| Crystal | Space group | System | Method | Length of lattice vector a [Å] | Theoretical density [g/cc] | Average nearest-neighbor distance [Å] | Minimum W–neighbor distance d_min [Å] |
|---|---|---|---|---|---|---|---|
| InWO₃ | Pm3̄m | started as Pm-3m | DFT-PBEsol | 3.961 | 9.260 | 2.145 | 1.981 |